Calculated properties

| Compound | Symmetry | Case | Theory | Remark | Result | experiment |
|---|---|---|---|---|---|---|
| PdCoO2 delafossite | - | - | DFT (LDA) | - | average volume per atom 9.8 Å3/atom | - |
| FeB-type HfSi (001) surface | - | 10.3 Å thick layer | PET-OMat-S (machine-learned potential) | - | surface energy 2.21 J/m2 | - |
| W2Mo2Se7Te | Pm | sheet, 2 layers | DFT (LDA) | doubtful | electron affinity (EA) 4.27 eV | - |
| wurtzite CdTe (11-20) surface | - | 6.9 Å thick layer | DFT (LDA) | doubtful: it includes the strain energy of another functional's geometry | surface energy 0.32 J/m2 | - |
| Al2NP | R-3m | nitrogen-site carbon, 1/7 substitution | DFT (PBEsol) | - | DOS near E_F (about ±0.4 eV) 0.176 states/eV per atom | - |
| SnSSe | P6_3mc | two-dimensional crystal, layer count 1 | PBE+D3(BJ) | - | energy of cleavage 0.35 J/m2 | - |
| BiBr3 | C2/m | two-dimensional crystal, 2-layer slab | DFT (LDA) | - | ionization potential (IP) 6.98 eV | - |
| Heusler ScCu2In (110) surface | Fm-3m | 6.8 Å thick layer | DFT (r2SCAN) | - | DOS near E_F (about ±0.2 eV) 0.597 states/eV per atom | - |
| BaAgAs (11-20) surface | P6_3/mmc | 9.1 Å thick layer | WC | - | electron affinity (EA) 2.58 eV | - |
| GaAl4As5 (100) surface | Imm2 | 4.0 Å thick layer | DFT (PBEsol) | - | average nearest-neighbour interatomic distance 2.402 Å; geometric slab thickness excluding atomic radii 2.499 Å; minimum atomic pair distance r_min 2.400 Å | - |
| BiSb3S3Te3 | Cm | two-dimensional crystal, 2-layer slab | revPBE+D3(BJ) | - | computed band gap E_g 0.28 eV | - |
| LuTlPI | - | two-dimensional crystal | hybrid DFT (HSE06) | doubtful | ionization potential (IP) 6.02 eV | - |
| graphite (C) | P6_3/mmc | two-dimensional crystal, 3-layer slab | rev-vdW-DF2 | - | average nearest-neighbour interatomic distance 1.424 Å; vertical distance between the top and bottom atoms 6.647 Å; average layer-to-layer distance 3.323 Å | - |
| CuPt-ordered Ga2PAs (11-20) surface | R3m | 5.8 Å thick layer | HSE06@PBE | - | electron affinity (EA) 4.73 eV | - |
| Ta2NbN3 | Imm2 | (010) surface, 4.5 Å film | DFT (PBEsol) | - | average nearest-neighbour interatomic distance 2.000 Å; geometric slab thickness excluding atomic radii 3.394 Å; minimum atomic pair distance r_min 1.982 Å | - |
| Hf3ZrCN (010) surface | Amm2 | 7.5 Å thick layer | DFT (r2SCAN) | - | work function φ 3.47 eV | - |
| Al5GaN6 | C2/m | - | DFT (PBEsol) | - | average volume per atom 8.5 Å3/atom | - |
| MgCdSn2O6 | R3 | tin-site bismuth (site 1 of 2), 1/8 substitution | PW91 | - | M_tot per cell 0.926 Bohr magnetons; highest spin magnetic moment among all atomic sites 0.144 Bohr magnetons | - |
| Ga2AlP3 | I-4m2 | neutral aluminum vacancy defect, 30-atom supercell, elemental reference states | SevenNet-0 (machine-learned potential) | - | energy of formation 3.41 eV | - |
| MgCd2ZnTe2Se2 | P1 | - | MACE-MPA-0 (machine-learned potential) | - | transverse wave speed c_T in a polycrystalline solid 1.788 km s⁻¹; θ_D from elastic constants 190.4 K | - |
| ZrSe3 | - | two-dimensional crystal | DFT (PBE) | - | electron affinity (EA) 4.90 eV | - |
| low cristobalite (SiO2) | - | (001) surface, 7.1 Å thick layer | PET-OMat-S (machine-learned potential) | - | surface energy 1.90 J/m2 | SiO2 (phase not stated): mean surface energy 0.3 J/m² |
| RuNiAl6 (11-20) surface | P-6m2 | 10.4 Å thick layer | DFT (LDA) | - | work function φ 4.68 eV | - |
| ceria (CeO2) | - | oxygen-site nitrogen, 1/16 substitution | DFT (PBEsol) | - | M_tot per cell 1 Bohr magnetons; highest spin magnetic moment among all atomic sites 0.401 Bohr magnetons | - |
| MgCdTe2 | I-42d | - | PBE+D3 | - | average volume per atom 34.3 Å3/atom | - |
| Hf8Al3Ga | P422 | - | AM05 | - | DOS near E_F (about ±0.4 eV) 0.978 states/eV per atom | - |
| Bi2Te3 | R-3m | two-dimensional crystal, 3-layer slab | PBE+D3 | - | electron effective mass m* 0.08 m_0 | - |
| Ti2N2O (010) surface | Cmc2_1 | 9.1 Å thick layer | MACE-MPA-0 (machine-learned potential) | - | surface energy 1.22 J/m2 | - |
| NiCu6 | C2/m | - | EAM (force field) | - | bulk modulus K 146 GPa | - |
| HfTi2ZrO8 | P422 | - | DFT (PBEsol) | - | computed band gap E_g 2.95 eV | - |
| NbWS2Se2 | Cm | two-dimensional crystal, layer count 1 | DFT (LDA) | doubtful | work function φ 5.82 eV | - |
| Sn2S3Te (010) surface | Imm2 | 8.0 Å thick layer | DFT (PBE) | - | average nearest-neighbour interatomic distance 2.593 Å; geometric slab thickness excluding atomic radii 7.757 Å; minimum atomic pair distance r_min 2.496 Å | - |